Relaxed structures from a DFT study of interstitial B near the interface of SiO2 on Si(001) (model 2)

They can include metastable forms and reference structures, such as a clean host or a free molecule. Learned potentials proposed many of the starting structures, and made any amorphous part.

A periodic cell (BH6O84Si167, net moment 1 μB), relaxed in r2SCAN:
258
Lattice="12.1738 0 0 0 12.1738 0 0.0833 -0.0539 29.9199" pbc="T T T"
H 12.104 8.188 0.059
Si 9.053 6.955 0.227
Si 7.02 10.747 0.546
Si 4.109 5.244 0.677
O 7.832 7.929 0.684
Si 0.933 0.407 0.819
O 8.601 5.57 0.932
H 3.519 1.228 1.121
Si 10.062 3.007 1.098
O 3.867 6.798 1.055
Si 11.154 7.756 1.098
O 2.043 11.42 1.138
Si 4.904 1.758 1.219
Si 0.024 4.092 1.23
Si 10.908 11.642 1.258
O 2.986 9.098 1.879
Si 7.306 8.848 1.954
Si 6.144 0.056 2.211
Si 8.733 4.586 2.235
Si 1.134 2.329 2.301
Si 4.736 3.754 2.374
Si 3.539 7.649 2.41
Si 2.512 10.562 2.449
Si 9.921 1.146 2.484
Si 12.053 6.067 2.464
Si 10.991 9.656 2.467
Si 6.739 4.267 3.533
Si 5.583 7.998 3.507
Si 7.928 0.659 3.632
Si 9.031 9.188 3.622
Si 4.352 11.493 3.61
Si 2.957 2.999 3.68
Si 1.797 6.672 3.698
Si 10.273 5.455 3.82
Si 0.637 10.219 3.823
Si 11.648 1.807 3.876
Si 6.131 6.122 4.89
Si 3.68 1.158 4.971
Si 7.311 2.474 4.987
Si 2.393 4.835 5.045
Si 9.64 7.347 5.04
Si 4.939 9.712 5.011
Si 8.494 10.993 5.013
Si 0.053 12.101 5.125
Si 10.974 3.652 5.154
Si 1.224 8.426 5.161
Si 5.491 1.823 6.343
Si 4.294 5.473 6.298
Si 1.899 0.557 6.411
Si 9.115 3.028 6.421
Si 7.859 6.696 6.396
Si 11.504 7.881 6.423
Si 3.106 9.088 6.394
Si 6.709 10.353 6.395
Si 10.339 11.535 6.396
Si 0.621 4.266 6.479
Si 6.106 0.004 7.725
Si 4.888 3.654 7.705
Si 3.685 7.265 7.732
Si 9.747 1.188 7.753
Si 1.257 2.394 7.761
Si 8.504 4.868 7.757
Si 12.146 6.084 7.808
Si 7.285 8.523 7.757
Si 10.942 9.722 7.768
Si 2.49 10.914 7.763
Si 7.93 0.574 9.099
Si 11.593 1.772 9.107
Si 3.076 3.032 9.103
Si 6.693 4.241 9.115
Si 10.324 5.455 9.144
Si 1.84 6.71 9.106
Si 5.471 7.906 9.116
Si 9.115 9.11 9.111
Si 0.626 10.326 9.097
Si 4.306 11.559 9.101
Si 2.451 4.871 10.44
Si 3.69 1.192 10.464
Si 7.302 2.38 10.451
Si 10.954 3.593 10.451
Si 6.103 6.091 10.463
Si 9.734 7.31 10.479
Si 1.231 8.531 10.487
Si 4.879 9.743 10.472
Si 8.534 10.934 10.475
Si 0.033 12.126 10.492
Si 1.888 0.546 11.838
Si 5.5 1.78 11.847
Si 9.129 2.95 11.8
Si 0.612 4.248 11.77
Si 4.277 5.481 11.805
Si 7.915 6.722 11.835
Si 11.555 7.933 11.837
Si 3.051 9.178 11.842
Si 6.705 10.348 11.823
Si 10.375 11.489 11.848
Si 1.295 2.428 13.084
Si 4.921 3.65 13.149
Si 8.513 4.819 13.071
Si 12.134 6.068 13.117
Si 3.678 7.333 13.127
Si 9.73 1.119 13.188
Si 7.355 8.585 13.207
Si 6.038 12.107 13.237
Si 10.989 9.713 13.306
Si 2.449 10.933 13.325
Si 11.659 1.757 14.378
Si 10.279 5.424 14.445
Si 1.8 6.737 14.382
Si 3.103 3.033 14.468
Si 6.751 4.274 14.502
Si 5.505 7.963 14.488
Si 7.881 0.479 14.564
Si 9.15 9.129 14.683
Si 0.623 10.325 14.738
Si 4.277 11.495 14.736
Si 11.045 3.573 15.666
Si 2.567 4.969 15.668
Si 7.395 2.421 15.786
Si 6.339 6.211 15.789
Si 3.678 1.286 15.936
Si 9.404 7.088 15.882
Si 12.196 0.125 15.969
Si 1.145 8.344 15.982
Si 4.861 9.567 16.11
Si 8.494 10.944 16.129
O 7.832 6.721 16.376
Si 0.635 4.469 16.918
Si 9.428 2.498 16.965
Si 4.225 6.034 17.024
Si 11.468 7.264 17.142
Si 10.142 0.212 17.182
Si 5.573 2 17.166
Si 1.813 0.904 17.329
Si 3.205 8.224 17.281
Si 6.747 9.955 17.546
O 12.202 5.861 17.553
O 5.33 3.344 18.053
O 9.409 5.166 18.092
O 6.021 0.859 18.219
H 2.188 11.945 18.214
Si 1.464 2.994 18.501
B 9.237 4.008 18.524
O 11.285 8.013 18.566
Si 4.278 4.4 18.694
O 3.001 8.533 18.888
O 2.9 3.596 19.024
Si 6.038 11.631 19.007
O 9.943 10.179 19.162
Si 7.233 8.42 19.394
Si 10.518 11.677 19.369
O 8.787 7.913 19.515
O 6.242 7.125 19.555
Si 10.224 8.654 19.577
O 4.556 11.384 19.626
O 0.472 2.932 19.787
O 12.079 11.706 19.856
O 4.894 4.918 20.101
O 7.085 11.789 20.241
Si 8.925 3.368 20.412
O 7.92 2.1 20.472
Si 2.928 8.334 20.496
O 9.661 0.151 20.584
H 6.95 9.264 20.58
Si 5.349 6.354 20.687
O 2.346 0.019 20.806
O 1.422 7.95 20.935
Si 8.146 0.573 20.979
O 10.343 2.902 21.035
O 4.019 7.234 20.994
O 10.961 8.692 21.005
Si 3.678 11.271 20.974
Si 11.938 2.762 21.224
O 3.275 9.733 21.212
Si 0.77 12.104 21.181
O 8.304 4.579 21.285
Si 12.185 7.922 21.728
O 0.209 1.318 21.788
O 11.718 6.379 21.789
O 6.229 6.016 22.016
O 4.571 11.728 22.234
O 0.189 3.871 22.301
O 0.651 10.971 22.303
H 7.986 0.462 22.432
Si 7.257 4.847 22.491
O 6.513 3.444 22.837
Si 11.98 5.295 22.944
O 0.108 8.625 23.195
Si 12.212 10.203 23.57
Si 4.585 -0.004 23.782
O 4.92 1.568 23.801
O 8.089 5.279 23.819
O 1.075 5.823 23.771
O 10.702 10.754 23.793
O 10.714 5.278 23.931
Si 6.056 2.636 24.167
O 3.126 11.877 24.416
O 5.702 11.389 24.636
O 9.499 3.172 24.733
Si 9.386 4.791 24.672
O 8.197 10.617 24.771
O 7.285 1.843 24.88
O 0.945 10.481 24.889
O 3.18 5.197 25.047
O 5.534 6.349 24.978
O 6.299 8.866 24.95
Si 9.712 11.09 25.029
O 9.631 0.532 25.237
O 5.428 3.726 25.168
Si 1.598 5.406 25.223
Si 6.717 10.375 25.351
Si 8.802 1.909 25.458
Si 4.684 5.095 25.546
Si 2.37 10.96 25.502
O 0.908 3.98 25.626
Si 6.032 7.589 25.886
O 3.295 9.692 25.902
O 9.286 5.437 26.157
O 1.258 6.62 26.239
O 10.302 10.179 26.228
O 2.878 2.462 26.539
O 7.391 7.218 26.678
O 0.423 1.555 26.831
Si 1.343 2.912 26.774
O 2.135 11.757 26.886
O 8.765 2.235 27.037
O 4.874 7.92 26.968
O 6.666 10.521 26.983
H 3.59 2.645 27.161
O 4.691 5.178 27.162
Si 8.285 6.02 27.288
Si 3.729 8.997 27.31
O 12.015 8.51 27.521
Si 1.086 7.436 27.627
Si 11.116 9.876 27.581
Si 0.888 0.231 27.678
O 7.29 4.817 27.753
O 11.991 11.212 27.866
O 2.428 8.293 27.961
O 5.425 2.92 28.082
O 1.139 3.697 28.156
Si 5.76 4.512 28.164
O 5.521 0.297 28.259
O 4.407 10.071 28.33
Si 5.833 10.867 28.36
O 9.266 0.152 28.505
Si 8.87 1.723 28.549
O 9.126 6.614 28.54
O 0.918 6.283 28.771
O 9.986 9.785 28.765
Si 5.861 1.678 29.044
O 1.27 0.746 29.169
O 7.453 1.836 29.313
Si 1.312 4.785 29.316
O 9.882 2.645 29.408
O 5.503 5.116 29.632
Si 9.381 11.092 29.592
O 2.885 4.712 29.762

A periodic cell (BH6O84Si167, charge +1), relaxed in r2SCAN:
258
Lattice="12.1738 0 0 0 12.1738 0 0.0833 -0.0539 29.9199" pbc="T T T"
H 12.118 8.184 0.059
Si 9.066 6.953 0.213
Si 7.023 10.749 0.534
Si 4.11 5.249 0.666
O 7.848 7.935 0.665
Si 0.935 0.404 0.804
O 8.601 5.578 0.932
H 3.526 1.233 1.113
Si 10.063 3.009 1.089
O 3.862 6.799 1.06
Si 11.161 7.756 1.094
O 2.043 11.421 1.142
Si 4.911 1.762 1.214
Si 0.026 4.099 1.215
Si 10.907 11.641 1.25
Si 7.31 8.845 1.938
O 2.983 9.098 1.889
Si 6.144 0.054 2.209
Si 8.732 4.588 2.23
Si 1.132 2.332 2.289
Si 4.735 3.758 2.369
Si 3.537 7.648 2.415
Si 9.919 1.147 2.476
Si 12.052 6.067 2.463
Si 10.99 9.657 2.465
Si 2.51 10.563 2.454
Si 6.736 4.269 3.534
Si 5.585 7.998 3.508
Si 7.927 0.658 3.632
Si 9.028 9.187 3.619
Si 4.351 11.495 3.614
Si 2.954 3.001 3.675
Si 1.793 6.672 3.704
Si 10.271 5.455 3.82
Si 0.633 10.22 3.828
Si 11.645 1.809 3.868
Si 6.126 6.122 4.897
Si 3.673 1.16 4.974
Si 7.304 2.474 4.989
Si 2.389 4.833 5.049
Si 9.634 7.347 5.043
Si 4.934 9.711 5.017
Si 8.486 10.991 5.017
Si 0.044 12.104 5.125
Si 10.969 3.651 5.154
Si 1.218 8.425 5.168
Si 4.288 5.473 6.308
Si 1.889 0.559 6.415
Si 5.482 1.824 6.35
Si 9.108 3.03 6.423
Si 7.853 6.699 6.405
Si 11.497 7.882 6.432
Si 3.099 9.086 6.405
Si 6.699 10.355 6.407
Si 10.331 11.535 6.4
Si 0.614 4.265 6.484
Si 6.089 0.007 7.742
Si 4.878 3.653 7.718
Si 3.676 7.262 7.749
Si 9.735 1.188 7.758
Si 1.247 2.394 7.77
Si 8.496 4.868 7.766
Si 12.138 6.082 7.818
Si 7.274 8.525 7.77
Si 10.932 9.723 7.779
Si 2.474 10.914 7.77
Si 7.92 0.579 9.109
Si 11.58 1.773 9.115
Si 3.063 3.032 9.117
Si 6.685 4.241 9.128
Si 1.828 6.704 9.125
Si 5.461 7.907 9.137
Si 9.105 9.115 9.125
Si 0.615 10.325 9.113
Si 4.279 11.566 9.119
Si 10.316 5.452 9.156
Si 3.663 1.198 10.494
Si 7.295 2.383 10.469
Si 10.94 3.589 10.468
Si 2.435 4.864 10.465
Si 6.094 6.087 10.485
Si 9.72 7.309 10.489
Si 1.217 8.526 10.506
Si 4.852 9.749 10.487
Si 8.521 10.942 10.49
Si 12.192 12.13 10.506
Si 9.121 2.951 11.828
Si 0.595 4.232 11.799
Si 4.265 5.471 11.828
Si 6.677 10.369 11.827
Si 1.852 0.562 11.875
Si 5.491 1.776 11.861
Si 7.911 6.717 11.856
Si 11.536 7.93 11.854
Si 3.03 9.176 11.872
Si 10.362 11.505 11.867
Si 8.507 4.815 13.112
Si 12.107 6.057 13.13
Si 9.716 1.124 13.228
Si 1.242 2.425 13.159
Si 4.918 3.638 13.17
Si 3.667 7.323 13.154
Si 7.314 8.595 13.191
Si 10.972 9.72 13.313
Si 2.426 10.945 13.348
Si 6.037 12.119 13.266
Si 1.771 6.713 14.392
Si 11.601 1.77 14.492
Si 3.106 2.999 14.495
Si 6.742 4.258 14.537
Si 10.279 5.422 14.498
Si 5.498 7.955 14.513
Si 7.872 0.508 14.61
Si 9.088 9.195 14.652
Si 4.266 11.496 14.748
Si 0.589 10.355 14.759
Si 2.613 4.968 15.661
Si 10.941 3.579 15.821
Si 6.325 6.195 15.814
Si 9.323 7.142 15.791
Si 7.416 2.439 15.856
Si 3.68 1.26 15.991
Si 1.167 8.356 15.961
Si 12.135 0.113 16.081
Si 4.852 9.572 16.116
Si 8.465 10.97 16.173
O 7.836 6.675 16.428
Si 0.816 4.069 16.883
Si 11.255 7.782 17.028
Si 4.219 6.015 17.067
Si 5.591 1.988 17.206
Si 9.341 2.566 17.243
Si 10.082 0.208 17.329
Si 3.216 8.222 17.301
Si 1.863 0.691 17.408
Si 6.723 9.964 17.566
B 0.073 5.503 17.901
O 5.361 3.343 18.084
O 10.966 9.001 18.053
H 2.259 11.629 18.132
O 11.618 6.531 18.245
O 6.06 0.854 18.257
Si 1.585 2.72 18.609
O 9.139 3.404 18.664
Si 4.287 4.364 18.734
O 3.014 8.548 18.897
O 2.951 3.486 19.075
Si 6.044 11.632 19.059
O 8.878 7.887 19.292
Si 7.293 8.362 19.309
O 6.332 7.042 19.453
Si 10.165 8.859 19.467
O 4.54 11.412 19.635
Si 10.389 11.745 19.571
O 0.501 2.86 19.805
O 9.617 10.328 19.751
O 11.988 11.7 19.912
O 4.865 4.939 20.127
Si 8.903 3.293 20.274
O 7.088 11.78 20.296
O 7.818 2.124 20.537
Si 3.003 8.343 20.509
Si 5.437 6.362 20.649
O 11.207 8.486 20.603
H 7.076 9.14 20.551
O 9.642 0.397 20.743
O 2.299 0.058 20.768
O 10.337 3.008 20.965
O 8.27 4.594 21.004
O 4.19 7.342 20.971
O 1.563 7.787 20.97
Si 3.637 11.311 20.971
Si 8.065 0.623 21.084
Si 11.903 2.751 21.231
O 3.217 9.774 21.204
Si 0.735 12.111 21.2
Si 0.083 7.824 21.622
O 0.134 1.302 21.815
O 11.739 6.306 21.763
O 6.329 6.024 21.957
O 4.528 11.771 22.223
O 0.204 3.832 22.311
Si 7.361 4.825 22.346
O 0.686 10.966 22.302
H 7.846 0.485 22.524
O 6.608 3.446 22.775
Si 12.04 5.267 22.955
O 12.202 8.612 23.042
Si 12.213 10.163 23.53
O 8.26 5.259 23.622
O 1.163 5.812 23.724
Si 4.584 0.03 23.777
O 4.964 1.595 23.766
O 10.716 10.734 23.771
O 10.831 5.281 24.003
Si 6.121 2.655 24.112
O 3.124 11.905 24.413
Si 9.446 4.789 24.63
O 5.704 11.402 24.604
O 9.551 3.172 24.715
O 8.205 10.655 24.748
O 7.336 1.849 24.836
O 0.981 10.384 24.834
O 6.329 8.887 24.944
O 3.248 5.223 25.015
O 5.617 6.362 24.96
Si 9.729 11.092 25.011
O 5.501 3.753 25.108
O 9.679 0.536 25.215
Si 1.665 5.412 25.196
Si 6.727 10.402 25.334
Si 8.845 1.911 25.438
Si 4.752 5.11 25.512
Si 2.378 10.938 25.469
O 0.987 3.982 25.6
Si 6.067 7.611 25.882
O 3.335 9.696 25.867
O 9.243 5.449 26.095
O 1.288 6.627 26.201
O 10.307 10.167 26.204
O 2.917 2.441 26.562
O 7.412 7.253 26.704
O 0.453 1.56 26.809
Si 1.384 2.912 26.763
O 4.887 7.919 26.944
O 2.109 11.719 26.853
O 8.788 2.231 27.018
O 6.674 10.555 26.965
O 4.73 5.178 27.128
H 3.632 2.666 27.167
Si 8.296 6.029 27.276
Si 3.747 9 27.282
O 12.026 8.512 27.496
Si 1.101 7.44 27.592
Si 11.118 9.873 27.562
Si 0.889 0.227 27.657
O 7.31 4.825 27.755
O 11.973 11.224 27.844
O 2.439 8.303 27.926
O 5.435 2.93 28.078
O 1.145 3.702 28.137
Si 5.777 4.522 28.156
O 5.513 0.308 28.256
O 4.418 10.073 28.307
Si 5.836 10.88 28.345
O 9.271 0.149 28.492
Si 8.88 1.722 28.533
O 9.16 6.596 28.527
O 0.93 6.288 28.738
O 9.99 9.781 28.748
Si 5.868 1.686 29.037
O 1.279 0.729 29.152
O 7.461 1.837 29.294
Si 1.317 4.793 29.295
O 9.888 2.642 29.399
O 5.502 5.131 29.619
Si 9.386 11.088 29.577
O 2.888 4.718 29.749

A periodic cell (BH6O84Si167, charge +1), relaxed in r2SCAN:
258
Lattice="12.1738 0 0 0 12.1738 0 0.0833 -0.0539 29.9199" pbc="T T T"
H 12.079 8.201 0.077
Si 9.046 6.954 0.248
Si 7.024 10.738 0.564
Si 4.11 5.225 0.678
O 7.813 7.912 0.701
Si 0.926 0.399 0.822
O 8.596 5.554 0.924
H 3.506 1.214 1.104
Si 10.063 2.997 1.099
O 3.843 6.776 1.05
Si 11.141 7.752 1.118
O 2.032 11.406 1.132
Si 4.89 1.743 1.215
Si 0.02 4.082 1.251
Si 10.902 11.632 1.262
O 2.966 9.081 1.872
Si 7.289 8.836 1.966
Si 6.13 0.046 2.215
Si 8.723 4.572 2.229
Si 1.125 2.313 2.31
Si 4.726 3.736 2.375
Si 3.521 7.633 2.403
Si 2.498 10.546 2.443
Si 9.908 1.136 2.481
Si 12.039 6.059 2.475
Si 10.973 9.651 2.479
Si 6.728 4.252 3.528
Si 5.562 7.985 3.503
Si 7.916 0.649 3.631
Si 9.012 9.179 3.628
Si 4.336 11.477 3.605
Si 2.946 2.983 3.68
Si 1.784 6.661 3.7
Si 10.254 5.444 3.82
Si 0.624 10.21 3.824
Si 11.632 1.793 3.876
Si 6.112 6.107 4.88
Si 3.662 1.14 4.967
Si 7.294 2.461 4.984
Si 2.375 4.819 5.039
Si 9.619 7.335 5.037
Si 4.918 9.698 5.006
Si 8.474 10.983 5.014
Si 0.033 12.088 5.125
Si 10.954 3.639 5.15
Si 1.206 8.414 5.158
Si 5.472 1.806 6.335
Si 4.276 5.455 6.286
Si 1.879 0.544 6.406
Si 9.096 3.014 6.415
Si 7.836 6.683 6.387
Si 11.484 7.869 6.416
Si 3.086 9.076 6.388
Si 6.687 10.34 6.389
Si 10.319 11.522 6.394
Si 0.601 4.252 6.47
Si 6.081 -0.011 7.719
Si 9.722 1.174 7.748
Si 4.864 3.636 7.692
Si 8.479 4.854 7.744
Si 3.662 7.247 7.714
Si 7.264 8.51 7.745
Si 1.234 2.381 7.752
Si 12.123 6.07 7.796
Si 10.922 9.708 7.762
Si 2.465 10.899 7.756
Si 7.903 0.56 9.091
Si 11.569 1.758 9.095
Si 3.052 3.021 9.09
Si 6.668 4.221 9.099
Si 10.297 5.442 9.127
Si 1.817 6.697 9.088
Si 5.448 7.883 9.092
Si 9.093 9.098 9.1
Si 0.605 10.308 9.092
Si 4.278 11.544 9.092
Si 7.268 2.364 10.442
Si 10.921 3.58 10.43
Si 2.425 4.863 10.423
Si 6.077 6.07 10.439
Si 4.847 9.714 10.442
Si 3.658 1.181 10.45
Si 9.711 7.296 10.461
Si 1.211 8.509 10.48
Si 8.508 10.921 10.465
Si 12.181 12.111 10.48
Si 0.577 4.244 11.739
Si 1.857 0.539 11.825
Si 5.46 1.769 11.837
Si 9.101 2.93 11.782
Si 4.253 5.471 11.785
Si 7.89 6.698 11.805
Si 11.531 7.911 11.824
Si 3.036 9.151 11.831
Si 6.665 10.318 11.787
Si 10.351 11.477 11.837
Si 8.49 4.801 13.045
Si 1.246 2.431 13.053
Si 4.872 3.644 13.135
Si 12.107 6.046 13.107
Si 3.669 7.311 13.13
Si 9.704 1.106 13.179
Si 7.316 8.555 13.166
Si 5.986 12.068 13.193
Si 10.969 9.695 13.285
Si 2.431 10.916 13.292
Si 11.631 1.775 14.376
Si 3.029 3.06 14.445
Si 10.251 5.389 14.434
Si 1.778 6.717 14.366
Si 7.827 0.42 14.502
Si 6.72 4.262 14.462
Si 5.501 7.945 14.499
Si 9.111 9.088 14.626
Si 0.616 10.31 14.7
Si 4.236 11.495 14.719
Si 7.306 2.357 15.69
Si 10.992 3.559 15.717
Si 2.489 4.967 15.703
Si 6.332 6.177 15.795
Si 9.377 7.069 15.838
Si 12.217 0.115 15.921
Si 3.592 1.308 15.884
Si 1.142 8.339 15.944
Si 4.835 9.574 16.102
Si 8.455 10.879 16.067
O 7.847 6.619 16.424
Si 9.346 2.311 16.85
Si 0.546 4.514 16.996
Si 4.194 6.029 17.018
Si 10.159 0.069 17.078
Si 5.476 2.03 17.077
Si 11.441 7.331 17.097
Si 1.773 0.95 17.34
Si 3.19 8.223 17.269
Si 6.732 9.961 17.538
O 12.07 5.905 17.624
O 5.29 3.343 18.031
O 5.872 0.845 18.098
H 2.192 12.009 18.23
O 11.245 8.252 18.425
Si 1.428 3.046 18.558
B 9.024 3.069 18.627
Si 4.266 4.415 18.7
O 2.994 8.541 18.878
Si 6.056 11.687 18.957
O 2.879 3.63 19.069
O 9.558 4.234 19.094
Si 10.589 11.703 19.311
O 8.793 7.911 19.414
Si 7.243 8.457 19.385
O 9.867 10.262 19.421
O 6.258 7.176 19.641
Si 10.205 8.695 19.561
O 4.664 11.363 19.713
O 12.136 11.724 19.831
O 8.357 2.504 19.865
O 0.454 2.971 19.88
O 7.186 -0.03 20.075
O 4.954 4.918 20.087
O 9.795 0.448 20.412
Si 2.915 8.323 20.481
Si 9.249 3.801 20.645
H 7.061 9.35 20.562
Si 8.295 0.94 20.655
Si 5.337 6.36 20.714
O 2.397 -0.001 20.837
O 1.408 7.94 20.908
O 3.979 7.198 20.981
O 10.933 8.528 20.973
Si 3.726 11.241 21.02
O 3.288 9.707 21.212
Si 0.815 12.078 21.183
Si 12.077 2.786 21.378
O 10.452 3.092 21.382
O 8.325 4.773 21.438
Si 12.188 7.85 21.72
O 0.255 1.287 21.829
O 11.794 6.28 21.799
H 8.059 1.31 22.045
O 6.168 6.034 22.086
O 0.639 10.918 22.262
O 4.609 11.67 22.29
O 0.419 3.851 22.457
Si 7.209 4.924 22.634
O 6.557 3.453 22.845
Si 12.052 5.272 23.027
O 0.078 8.589 23.169
Si 12.214 10.168 23.553
Si 4.606 -0.017 23.827
O 4.94 1.561 23.784
O 10.714 10.743 23.787
O 10.7 5.221 23.895
O 1.058 5.917 23.885
O 8.061 5.305 23.95
Si 6.072 2.624 24.175
O 3.14 11.875 24.441
Si 9.406 4.783 24.731
O 5.723 11.404 24.698
O 9.495 3.165 24.764
O 8.213 10.609 24.773
O 7.304 1.817 24.857
O 0.969 10.447 24.852
O 5.53 6.353 24.984
O 6.307 8.867 24.964
Si 9.732 11.072 25.037
O 3.194 5.173 25.058
O 9.65 0.519 25.24
O 5.453 3.73 25.157
Si 1.627 5.421 25.298
Si 6.742 10.367 25.382
Si 8.808 1.886 25.478
Si 2.371 10.942 25.511
O 0.912 3.994 25.647
Si 4.698 5.09 25.561
Si 6.04 7.587 25.901
O 3.293 9.679 25.926
O 9.352 5.438 26.207
O 10.329 10.153 26.223
O 1.332 6.616 26.337
O 2.872 2.489 26.586
O 7.411 7.2 26.663
O 0.415 1.562 26.84
Si 1.329 2.923 26.805
O 2.109 11.749 26.88
O 4.888 7.92 26.987
O 6.713 10.497 27.011
O 8.741 2.209 27.05
H 3.567 2.644 27.235
O 4.72 5.172 27.172
Si 8.308 6.024 27.311
Si 3.747 9.002 27.339
O 12.043 8.515 27.554
Si 11.122 9.868 27.597
Si 0.876 0.234 27.685
Si 1.118 7.451 27.706
O 7.316 4.815 27.764
O 11.973 11.221 27.873
O 2.455 8.317 28.027
O 5.452 2.915 28.086
O 5.569 0.297 28.249
O 1.091 3.721 28.171
Si 5.785 4.507 28.18
O 4.433 10.088 28.334
Si 5.867 10.866 28.377
O 9.253 0.137 28.513
Si 8.87 1.71 28.568
O 9.132 6.637 28.557
O 0.939 6.301 28.848
O 9.979 9.775 28.764
Si 5.878 1.674 29.054
O 1.266 0.747 29.173
O 7.465 1.843 29.349
O 9.9 2.631 29.404
Si 1.315 4.781 29.35
O 5.514 5.11 29.644
Si 9.378 11.079 29.601
O 2.899 4.674 29.749
